{"formula": "trigonal ZrSn2Se6", "sg": "#164", "xc": "rev-vdW-DF2", "remark": "without LO-TO splitting", "highest optical phonon frequency at Γ [cm⁻¹]": 244}
{"formula": "orthorhombic VRh2Ir", "sg": "#40", "xc": "vdW-DF3-opt2", "average DOS within approximately ±0.2 eV of the Fermi level [states/eV per atom]": 0.566}